First-principles data

Q: What does PET-OMAD-S (machine-learned potential) give for TiNbAl6 [C2/m]?
A: The bulk modulus is 107 GPa.

Task: estimate the PET-MAD-S 1.6 (machine-learned potential) result for Ca2F3Cl [R3m].
Answer: bulk modulus 52 GPa

Q: What does r²SCAN give for ordered Sn0.25Ge0.5Si0.25O2 [#47]?
A: The bulk modulus is 262 GPa.

Q: What does Stillinger-Weber (force field) give for ordered Cd0.75Zn0.25Te0.75Se0.25 [#38]?
A: The bulk modulus is 47 GPa.

Task: estimate the PET-MAD-S 1.6 (machine-learned potential) result for WSO6 [#148].
Answer: bulk modulus 128 GPa

Task: estimate the SevenNet-0 (machine-learned potential) result for Al2GaF9 [#164].
Answer: bulk modulus 114 GPa

Q: What does MACE-MPA-0 (machine-learned potential) give for Na4ZrSnSe6 [P1]?
A: The bulk modulus is 21 GPa.

Task: estimate the GFN1-xTB (tight binding) result for In2Ga3AlAs3P3 [#1].
Answer: bulk modulus 66 GPa

Task: estimate the MACE-MPA-0+D3(BJ) (machine-learned potential) result for In2TeSe [R3m].
Answer: bulk modulus 22 GPa

Task: estimate the PET-OMAD-S+D3(BJ) (machine-learned potential) result for ordered In0.5Ga0.5Se [#160].
Answer: bulk modulus 36 GPa

Q: What does rev-vdW-DF2 give for B1 NaH?
A: The bulk modulus is 28 GPa.
Experimentally, it has a bulk modulus of 19 GPa (NaCl).

Q: What does MACE-MPA-0 (machine-learned potential) give for HfZrSiGeO8 [I-4m2]?
A: The bulk modulus is 198 GPa.

Q: What does GGA-PBEsol give for TiTaRu4Al2 [#166]?
A: The bulk modulus is 242 GPa.

Q: What does PET-MAD-S 1.6+D3(BJ) (machine-learned potential) give for MgSbSe3 [R-3]?
A: The bulk modulus is 34 GPa.

Task: estimate the GFN1-xTB (tight binding) result for Pb6SSe5 [#12].
Answer: bulk modulus 100 GPa

Task: estimate the LDA result for ScAlSe3 [P3m1].
Answer: bulk modulus 41 GPa

Task: estimate the MACE-MPA-0 (machine-learned potential) result for Si5C3Ge2 [Cm].
Answer: bulk modulus 130 GPa

Task: estimate the SevenNet-0+D3(BJ) (machine-learned potential) result for BiSbBr6 [#5].
Answer: bulk modulus 10 GPa

Task: estimate the GGA-PBE result for GaAlP2 [R3m].
Answer: bulk modulus 80 GPa

Task: estimate the EAM (force field) result for PtFeCo3Ni3 [#12].
Answer: bulk modulus 185 GPa

Task: estimate the SevenNet-l3i5 (machine-learned potential) result for ordered Sn0.25Si0.5Ge0.25O2 [#5].
Answer: bulk modulus 14 GPa

Task: estimate the GGA-PBEsol result for ordered Mg0.5Zn0.5Se [#156].
Answer: bulk modulus 55 GPa

Task: estimate the PET-OMAD-S (machine-learned potential) result for wurtzite Si0.5Ge0.5 [#186].
Answer: bulk modulus 77 GPa

Task: estimate the PET-OMat-S (machine-learned potential) result for Ti2CrN3 [#139].
Answer: bulk modulus 244 GPa

Q: What does LDA give for Ge2BiSbTe5 [R3m]?
A: The bulk modulus is 38 GPa.

Task: estimate the GGA-PBEsol result for rock-salt CdS.
Answer: bulk modulus 85 GPa
When CdS (greenockite, P63mc) is measured, the bulk modulus is 60.7 GPa (single crystal, 298 K, adiabatic, constant electric field).

Task: estimate the PET-MAD-S 1.6 (machine-learned potential) result for ordered Ge1.5SnSi0.5N4 [#6].
Answer: bulk modulus 137 GPa

Q: What does Stillinger-Weber (force field) give for Zn3CdSSeTe2 [Pmm2]?
A: The bulk modulus is 68 GPa.

Task: estimate the SevenNet-l3i5 (machine-learned potential) result for PdPtTe4 [#12].
Answer: bulk modulus 46 GPa

Task: estimate the PET-OMAD-S (machine-learned potential) result for ordered InAs0.375P0.125Sb0.5 [#156].
Answer: bulk modulus 46 GPa

Q: What does SevenNet-l3i5 (machine-learned potential) give for Mg2ZnCd3O6 [#8]?
A: The bulk modulus is 104 GPa.

Task: estimate the MACE-MPA-0 (machine-learned potential) result for ordered PdGe0.5Si0.5 [#31].
Answer: bulk modulus 124 GPa